First-principles data

| Formula | Space group | Case | Functional | Remark | Formation energy [eV] |
|---|---|---|---|---|---|
| AuSn₄Sb₃ | Pmn2₁, orthorhombic | neutral Sn antisite on the Au site, 32-atom cell, chemical potentials of the pure elements | PBEsol | doubtful: a reported test of magnetic order or of stability may not show what is said of it | 0.69 |